Calculated properties

PBEsol predicts that copper substituting for nickel (Cu_Ni) in epsilon-FeSi-type NiSi (with 25% copper) has a DOS near E_F (about ±0.4 eV) of 0.426 states/eV per atom.
PBEsol gives As substituting for S in a sheet of Al2SeS (1 in 8) an E_vac − E_VBM of 5.51 eV.